Calculated properties

crystal, space group, functional, result, measured
Nb3Fe8Ir, "R3m, #160", r2SCAN, resistivity times mean free path along worst axis 20.8 ×10⁻¹⁶ Ω m²; spin polarisation of current 31 %, -
SrEuAuSb, "F-43m, #216", r2SCAN+rVV10, site moments (Eu) 6.90 μB; site moments (Sb) -0.06 μB, -
Rb2PtCl6, "Fm-3m, #225", r2SCAN+rVV10, shear modulus 11.0 GPa; Young's modulus 27.8 GPa; Poisson ratio 0.26; density 4.05 g/cm³; hydrostatic bulk modulus 19.4 GPa; universal anisotropy index 0.38, density 3.86 g/cm³
Ag2SiF7, "C2/c, #15", r2SCAN+rVV10, distance to the next valence band of its spin 0.00 eV, -
KTlCrO4, "Cmcm, #63", r2SCAN+SOC, r2SCAN gap with the coupling 1.98 eV, -
Y2RuPd, "P4/mmm, #123", r2SCAN, volume 20 Å³/atom, -
NaTl2TiCl6, "P-1, #2", r2SCAN+U+rVV10, formation energy -1.7 eV/atom, -
MnZr2S4, "Cm, #8", r2SCAN, shear modulus 25.3 GPa; Young's modulus 66.6 GPa; Poisson ratio 0.31; density 4.16 g/cm³; hydrostatic bulk modulus 58.3 GPa; universal anisotropy index 2.0, -
LaAu2Si, "Cmcm, #63", r2SCAN, states at Fermi level with spin-orbit coupling 0.48 per eV per atom, -
Nb2Rh4Zn3, C2/m, r2SCAN, mean Bader basin volume (Nb) 12.8 Å³; mean Bader basin volume (Rh) 17.1 Å³; mean Bader basin volume (Zn) 12.1 Å³, -
TlCu2TaS4, "Ama2, #40", r2SCAN, energy above hull 0.0 meV/atom; cohesive energy 4.47 eV/atom; density 5.65 g/cm³; formation energy with spin-orbit coupling -0.739 eV/atom, -
Fe2ZrAl, "Pmma, #51", r2SCAN, volume 15 Å³/atom, -
C15H15MnN5O4, "P-1, #2", r2SCAN+rVV10, nearest neighbours (N–H) 1.04 Å; nearest neighbours (C–H) 1.08 Å; nearest neighbours (C–O) 1.24 Å; nearest neighbours (C–N) 1.34 Å; nearest neighbours (N–N) 1.34 Å; nearest neighbours (Mn–O) 2.11 Å, -
BaSrSn2Sb, Imm2, r2SCAN+rVV10, interband ε2 (0.5 eV) 7.5; interband ε2 (0.75 eV) 7.1; interband ε2 (1 eV) 11; interband ε2 (1.25 eV) 12; interband ε2 (1.5 eV) 12; interband ε2 (2 eV) 13, -
Y4GeSb2Se, "P2/m, #10", r2SCAN+rVV10, bulk modulus 70 GPa, -
C40H24CuN6O6, P-1, r2SCAN+rVV10, gap slope with pressure 11.8 meV/GPa; calculated gap slope with log volume -0.15 eV; calculated least direct gap slope with log volume -0.75 eV; hydrostatic bulk modulus 12.6 GPa, -
BaMg3Cu, "Pm-3m, #221", r2SCAN, site moments (Ba) 0.20 μB, -
Cs3SbS4·H2O, "P21/c, #14", r2SCAN+SOC, valence spin splitting 0.00 meV; valence spin splitting coefficient α 0.00 eV Å; conduction spin splitting 0.00 meV; conduction spin splitting coefficient α 0.00 eV Å, -
Hf2WSi2, P4/mbm, r2SCAN, permittivity at 633 nm (ε1) 3.6; permittivity at 633 nm (ε2) 20, -
ZrPd5Al, "P4/mmm, #123", r2SCAN, calculated band gap 0.0 eV, -
K3Ag(SCN)4, P21/c, r2SCAN, nearest neighbours (C–N) 1.17 Å; nearest neighbours (C–S) 1.64 Å; nearest neighbours (Ag–S) 2.56 Å; nearest neighbours (K–N) 2.74 Å, -
PdPt3Au, "C2/m, #12", r2SCAN, resistivity times mean free path along worst axis 15.2 ×10⁻¹⁶ Ω m², -
Zr2Ni2Rh, "P4/mbm, #127", r2SCAN, formation energy -0.5 eV/atom, -
Ni4RuGa5, "P4/mmm, #123", r2SCAN, absorption of a small sphere in water (400 to 700 nm) 21 μm²/μm³; absorption of a small sphere in water (700 to 1350 nm) 7.8 μm²/μm³, -
CoNi9Zn2, P4/mmm, r2SCAN, nearest neighbours (Co–Ni) 2.45 Å; nearest neighbours (Ni–Ni) 2.45 Å; nearest neighbours (Ni–Zn) 2.48 Å, -
NiPtPoO6, "P42nm, #102", r2SCAN+U, states at the Fermi level 0.13 per eV per atom, -
Cs3Na2VF9, "C2/m, #12", r2SCAN+U, site moments (V) 0.79 μB, -
NpMn2Si2, "I4/mmm, #139", r2SCAN, states at the Fermi level 0.28 per eV per atom, -
PdRu2O6, "P321, #150", r2SCAN, magnetisation 0.001 T; spin polarisation at Fermi level -46 %, -
Lu2CoGa8, "P4/mmm, #123", r2SCAN, shear modulus 54.9 GPa; Young's modulus 137 GPa; Poisson ratio 0.25; density 8.61 g/cm³; hydrostatic bulk modulus 90.2 GPa; universal anisotropy index 0.08, -
RbSb(CO3)2, "C2/c, #15", r2SCAN shifted to the HSE06 gap, refractive index at long wavelengths 1.68; electronic permittivity 2.83; refractive index at 589 nm 1.71; birefringence at long wavelengths 0.099; birefringence at 589 nm 0.102; Abbe number 38, -
1T-Nb2CS2, "P-3m1, #164", r2SCAN+rVV10, states at the Fermi level 0.29 per eV per atom, -